Calculated properties

r²SCAN+rVV10 run on amorphous SiO2 surface bearing 4.1 OH groups per nm², reaction O-H* + Hf(NMe2)4 → O-Hf(NMe2)3* + HNMe2 (Hf(NMe2)4 = tetrakis(dimethylamido)hafnium) at a full inhibitor layer of 1,2,4-triazole (bound by triazole + OH* → C2H2N3* + H2O; 3.4 per nm²), 1.45 nm² cell (remark: an unconfirmed saddle; one patch of a glass that a learned potential made; the slab has a lower form) finished: reacting H-N distance at the transition state = 2.24 Å, reacting Hf-O distance at the transition state = 3.86 Å, reacting O-H distance at the transition state = 0.98 Å, reacting Hf-N distance at the transition state = 2.17 Å
r²SCAN+rVV10 run on amorphous HfO2 surface bearing 6.7 OH groups per nm², reaction O-H* + HfCp(NMe2)3 → O-Hf(C5H5)(NMe2)2* + HNMe2 (HfCp(NMe2)3 = (cyclopentadienyl)tris(dimethylamido)hafnium) at a full inhibitor layer of ethanol (bound by EtOH + OH* → C2H5O* + H2O; 5.9 per nm²), 1.19 nm² cell (remark: a surface atom is drawn up, over an unknown barrier; an unconfirmed saddle; one patch of a glass that a learned potential made) finished: reacting H-N distance at the transition state = 1.14 Å, reacting Hf-O distance at the transition state = 3.02 Å, reacting O-H distance at the transition state = 1.42 Å, reacting Hf-N distance at the transition state = 2.25 Å
r²SCAN+rVV10 run on amorphous Si3N4 film surface with NH2 and NH site densities of 4.3 and 4.3 nm⁻², respectively, reaction [C4H10N]H* + Hf(NMe2)4 → [C4H10N]Hf(NMe2)3* + HNMe2 (Hf(NMe2)4 = tetrakis(dimethylamido)hafnium) at a full inhibitor layer of butylamine (bound by BuNH2 → C4H11N*; 1.7 per nm²), 1.16 nm² cell (remark: an unconfirmed saddle; one patch of a glass that a learned potential made; other bonds change too; the slab has a lower form) finished: TS H···N distance, shorter reacting contact = 1.28 Å, longer reacting H-N distance at the transition state = 1.33 Å, TS Hf···N distance, shorter reacting contact = 2.28 Å, longer reacting Hf-N distance at the transition state = 2.32 Å
r²SCAN+rVV10 run on amorphous Al2O3 with 7.2 OH per nm², reaction O-H* + Hf(NMe2)4 → O-Hf(NMe2)3* + HNMe2 (Hf(NMe2)4 = tetrakis(dimethylamido)hafnium) at a full inhibitor layer of acetic acid (bound by AcOH + OH* → C2H3O2* + H2O; 5.4 per nm²), 1.11 nm² cell (remark: one patch of a glass that a learned potential made; the reference layer relaxed to a lower form; the slab has a lower form) finished: reacting H-N distance at the transition state = 1.26 Å, reacting Hf-O distance at the transition state = 3.62 Å, reacting O-H distance at the transition state = 1.29 Å, reacting Hf-N distance at the transition state = 2.25 Å